ZnPdGaO4 [C2/m]; HSE06 hybrid DFT; calculated E$_{gap}$ 1.22 eV
CaSn3Se4 [Pm]; r2SCAN+rVV10; calculated E$_{gap}$ 0.46 eV
CsAgPb$_{2}$F$_{8}$ [No. 10]; HSE06 hybrid DFT; calculated E$_{gap}$ 0.00 eV
Cs$_{2}$PdSe$_{2}$ [No. 71]; HSE06 hybrid DFT; calculated E$_{gap}$ 1.89 eV